First-principles data

Crystal & Symmetry & Case & Method & net spin magnetization summed over all C sites [electrons] & net spin magnetization summed over all Pt sites [electrons] & net spin magnetization summed over all Si sites [electrons] \\
\hline
4H-SiC & P63mc & Pt on Si's site, 4H polytype, charge +1, spin 1/2, on the hexagonal site of Si, about Cs symmetry & r2SCAN on HSE06 geometries & 0.57 & 0.30 & 0.13 \\